Computed values

| Crystal | Symmetry | Functional | Reflectivity at 450 nm [%] | Reflectivity at 550 nm [%] | Reflectivity at 633 nm [%] | Reflectivity at 650 nm [%] |
|---|---|---|---|---|---|---|
| Co5 Ga4 Mn1 | #123 | DFT (r2SCAN) | 44 | 46 | 47 | 48 |
| Pd8 S1 Sn2 | #71 | DFT (r2SCAN) | 51 | 57 | 59 | 59 |
| Ag1 Ga12 Mg3 | #123 | DFT (r2SCAN) | 85 | 86 | 89 | 90 |
| WAl3 | C2/m | DFT (r2SCAN) | 52 | 51 | 49 | 49 |
| Fe4 Sb1 Zr1 | #216 | DFT (r2SCAN) | 57 | 60 | 57 | 56 |
| Au4 Ca1 Ga2 In1 | #166 | DFT (r2SCAN) | 72 | 74 | 74 | 74 |
| Zr2As | P-62m | DFT (r2SCAN) | 41 | 62 | 64 | 65 |
| Ba1 Ga1 Pd1 | #57 | DFT (r2SCAN) | 49 | 58 | 60 | 60 |
| Ca1 Pd4 Sc3 | #123 | DFT (r2SCAN) | 36 | 44 | 61 | 64 |
| Al1 Pt2 Ti1 | #139 | DFT (r2SCAN) | 48 | 46 | 49 | 50 |
| Ga1 Rh5 Ta4 | #47 | DFT (r2SCAN) | 54 | 55 | 56 | 56 |
| Ga1 Ru4 V3 | #47 | DFT (r2SCAN) | 61 | 62 | 61 | 61 |
| TiTaNbRh | F-43m | DFT (r2SCAN) | 65 | 69 | 69 | 68 |
| Bi1 C1 Ge1 Y4 | #63 | DFT (r2SCAN) | 39 | 41 | 39 | 38 |
| V3WCr2 | P4/mmm | DFT (r2SCAN) | 57 | 58 | 57 | 57 |
| La1 Ni1 Sb1 | #109 | DFT (r2SCAN) | 34 | 40 | 43 | 43 |
| Al5 Co1 Mn1 | #123 | DFT (r2SCAN) | 50 | 50 | 55 | 56 |
| Cu1 Mo1 Nb2 | #123 | DFT (r2SCAN) | 56 | 56 | 59 | 61 |
| C1 Cr1 Ga1 Mo1 | #187 | DFT (r2SCAN) | 47 | 46 | 50 | 50 |
| HfIrPt | Cmcm | DFT (r2SCAN) | 53 | 56 | 56 | 56 |
| ScZrGe | I4/mmm | DFT (r2SCAN) | 48 | 51 | 49 | 49 |
| Hf2IrGa2 | P4/mnc | DFT (r2SCAN) | 48 | 49 | 53 | 54 |
| Ba1 Ca1 La2 Pt1 | #123 | DFT (r2SCAN) | 52 | 55 | 55 | 55 |
| La1 Ni2 Zr1 | #123 | DFT (r2SCAN) | 49 | 49 | 52 | 52 |